{"compound": "RuPt", "space_group": "P4/mmm", "system": "+3.38% shear strain between [001] and [100]", "method": "PET-OMAD-S (machine-learned potential)", "strain energy [meV per atom]": 9.983, "tangential stress [GPa]": 6.690}
{"compound": "tetragonal Hf2Ge (hafnium germanide)", "space_group": "I4/mcm", "system": "+3% uniaxial strain along [110]", "method": "MACE-MPA-0 (machine-learned potential)", "strain energy [meV per atom]": 10.85, "tension-positive uniaxial stress [GPa]": 5.927}
{"compound": "rhombohedral Y3Sc3Al2N8 (yttrium scandium aluminum nitride)", "space_group": "R3m", "system": "+0.75% uniaxial strain along [1-100]", "method": "r2SCAN", "strain energy [meV per atom]": 0.555, "tension-positive uniaxial stress [GPa]": 1.989}
{"compound": "tetragonal CoNiP (cobalt nickel phosphide)", "space_group": "P4/nmm", "system": "+3% biaxial strain in the (100) plane, other dimensions held", "method": "r2SCAN", "remark": "doubtful", "strain energy [meV per atom]": 29.59}
{"compound": "orthorhombic In7GaP2As6", "space_group": "Pmm2", "system": "+2% biaxial strain in the (001) plane", "method": "PBEsol", "strain energy [meV per atom]": 4.678, "mean in-plane stress (negative in compression) [GPa]": 1.425}
{"compound": "rhombohedral CdGa4Sb4S", "space_group": "R3m", "system": "+2.4% uniaxial strain along [11-20], other dimensions held", "method": "MACE-MPA-0 (machine-learned potential)", "strain energy [meV per atom]": 4.275, "tension-positive uniaxial stress [GPa]": 1.922}
{"compound": "A15 Nb3Sn", "space_group": "Pm-3n", "system": "-3% biaxial strain in the (110) plane, other dimensions held", "method": "r2SCAN", "strain energy [meV per atom]": 39.75, "mean in-plane stress (negative in compression) [GPa]": -12.87}
{"compound": "DyTi2InGa3", "space_group": "Fmm2", "system": "+1.8% shear strain between [001] and [010]", "method": "MACE-MPA-0 (machine-learned potential)", "strain energy [meV per atom]": 0.641, "tangential stress [GPa]": 0.613}
{"compound": "PtCoO2", "space_group": "R-3m", "system": "-3% uniaxial strain along [1-100], other dimensions held", "method": "MACE-MPA-0 (machine-learned potential)", "strain energy [meV per atom]": 7.917, "tension-positive uniaxial stress [GPa]": -8.591}
{"compound": "monoclinic MgZn7O8 (magnesium zinc oxide)", "space_group": "Cm", "system": "+0.8% biaxial strain in the (100) plane", "method": "PET-OMAD-S+D3(BJ) (machine-learned potential)", "strain energy [meV per atom]": 0.717, "mean in-plane stress (negative in compression) [GPa]": 1.256}
{"compound": "tetragonal HfZrIr2Co2In2", "space_group": "P-4m2", "system": "-1.6% biaxial strain in the (001) plane", "method": "SevenNet-0 (machine-learned potential)", "strain energy [meV per atom]": 1.116, "mean in-plane stress (negative in compression) [GPa]": -0.683}
{"compound": "rhombohedral NaLi3Au4Br8 (sodium lithium gold bromide)", "space_group": "R-3m", "system": "+2.4% biaxial strain in the (0001) plane", "method": "r2SCAN", "strain energy [meV per atom]": 2.080, "mean in-plane stress (negative in compression) [GPa]": 0.515}
{"compound": "monoclinic intermetallic Fe5Co2", "space_group": "C2/m", "system": "+1.5% uniaxial strain along [010]", "method": "EAM (force field)", "strain energy [meV per atom]": 0.764, "tension-positive uniaxial stress [GPa]": 1.440}
{"compound": "tetragonal intermetallic Ti4Mn3Fe", "space_group": "P4/mmm", "system": "+3% biaxial strain in the (100) plane", "method": "r2SCAN", "remark": "doubtful", "strain energy [meV per atom]": 26.28}
{"compound": "tetragonal MgCd2Hg2Te5 (magnesium cadmium mercury telluride)", "space_group": "I-4m2", "system": "+2% uniaxial strain along [001]", "method": "PBEsol", "strain energy [meV per atom]": 0.946, "tension-positive uniaxial stress [GPa]": 0.459}
{"compound": "Sc3GaAl3N7", "space_group": "R3m", "system": "+1% uniaxial strain along [1-100]", "method": "PET-MAD-S 1.6 (machine-learned potential)", "strain energy [meV per atom]": 1.190, "tension-positive uniaxial stress [GPa]": 3.837}
{"compound": "In2Si2O7", "space_group": "C2/m", "system": "+1.6% uniaxial strain along [001]", "method": "PBEsol", "strain energy [meV per atom]": 1.294, "tension-positive uniaxial stress [GPa]": 2.339}
{"compound": "cubic LaAlF6 (lanthanum aluminum fluoride)", "space_group": "Fm-3m", "system": "+2% uniaxial strain along [110]", "method": "AM05", "strain energy [meV per atom]": 1.032, "tension-positive uniaxial stress [GPa]": 0.956}
{"compound": "orthorhombic MoO3 (molybdenum oxide)", "space_group": "Cmcm", "system": "+1.6% biaxial strain in the (100) plane, other dimensions held", "method": "r²SCAN+rVV10", "strain energy [meV per atom]": 3.502, "mean in-plane stress (negative in compression) [GPa]": 3.266}
{"compound": "monoclinic intermetallic Ti3Al7", "space_group": "C2/m", "system": "-1.2% biaxial strain in the (001) plane", "method": "EAM (force field)", "strain energy [meV per atom]": 3.541, "mean in-plane stress (negative in compression) [GPa]": -2.903}
{"compound": "tetragonal GdTe2 (gadolinium telluride)", "space_group": "P4/nmm", "system": "+2% uniaxial strain along [001]", "method": "PET-OMat-S (machine-learned potential)", "strain energy [meV per atom]": 3.010, "tension-positive uniaxial stress [GPa]": 1.538}
{"compound": "monoclinic SnS (tin sulfide)", "space_group": "P2_1/m", "system": "-2% biaxial strain in the (001) plane", "method": "rev-vdW-DF2", "strain energy [meV per atom]": 6.143, "mean in-plane stress (negative in compression) [GPa]": -2.054}
{"compound": "rhombohedral BaB2O4", "space_group": "R3c", "system": "+2% uniaxial strain along [0001], other dimensions held", "method": "r2SCAN", "strain energy [meV per atom]": 0.904, "tension-positive uniaxial stress [GPa]": 1.014}
{"compound": "tetragonal intermetallic TaTi", "space_group": "P4/nmm", "system": "+3% biaxial strain in the (100) plane, other dimensions held", "method": "EAM (force field)", "strain energy [meV per atom]": 28.05, "mean in-plane stress (negative in compression) [GPa]": 7.886}
{"compound": "rhombohedral TiNb3CN3", "space_group": "R3m", "system": "-4.5% biaxial strain in the (10-10) plane, other dimensions held", "method": "PET-MAD-S 1.6 (machine-learned potential)", "strain energy [meV per atom]": 87.54, "mean in-plane stress (negative in compression) [GPa]": -32.90}
{"compound": "L10 TiRh", "system": "-3% uniaxial strain along [001]", "method": "LDA", "remark": "doubtful", "strain energy [meV per atom]": 5.113}
{"compound": "Zr4NbCN4", "space_group": "R3m", "system": "+2.4% biaxial strain in the (0001) plane", "method": "PET-MAD-S 1.6 (machine-learned potential)", "strain energy [meV per atom]": 17.00, "mean in-plane stress (negative in compression) [GPa]": 9.482}
{"compound": "stannite Cu2CdSnS4", "space_group": "I-42m", "system": "+0.5% uniaxial strain along [110]", "method": "AM05", "strain energy [meV per atom]": 0.128, "tension-positive uniaxial stress [GPa]": 0.392}
{"compound": "NbSe2Cl2", "system": "2D sheet, +2% uniaxial strain in its plane, at right angles to a shortest lattice vector, other dimensions held", "method": "PET-MAD-S 1.6 (machine-learned potential)", "strain energy [meV per atom]": 2.842, "uniaxial membrane stress (negative in compression) [N/m]": 1.226}
{"compound": "MoNi3", "space_group": "Pmmn", "system": "+2.4% biaxial strain in the (001) plane, other dimensions held", "method": "EAM (force field)", "remark": "doubtful: it relaxed to a cell whose proportions differ from the given one's by over 8%", "strain energy [meV per atom]": 15.50, "mean in-plane stress (negative in compression) [GPa]": 8.023}
{"compound": "tetragonal intermetallic MoFe2Pt3", "space_group": "P4/mmm", "system": "-2.4% biaxial strain in the (001) plane, other dimensions held", "method": "PBEsol", "remark": "doubtful", "strain energy [meV per atom]": 30.87}
{"compound": "monoclinic intermetallic CoPd4In3", "space_group": "P2/m", "system": "-0.8% biaxial strain in the (001) plane", "method": "PET-OMat-S (machine-learned potential)", "strain energy [meV per atom]": 0.789, "mean in-plane stress (negative in compression) [GPa]": -0.952}